Calculated properties

According to HSE06 hybrid DFT, O vacancy with added S near the amorphous ZrO2/amorphous Al2O3 interface (0.1 Å into the a-Al2O3 from interface 1) (remark: one site in one model; this method missed its lab check) has an isotropic S-33 hyperfine coupling of the atom with the most spin (charge state +1) of 51.8 MHz.

At the HSE06 hybrid DFT level, (V_O + S) near the interface of amorphous SiO2 with overlying orthorhombic Hf0.5Zr0.5O2(100) (orthorhombic Hf0.5Zr0.5O2 side, distance to interface 1 = 0.7 Å) (remark: one site in one model; this method missed its lab check) shows an isotropic S-33 hyperfine coupling of the atom with the most spin (charge state +3) of 58.1 MHz.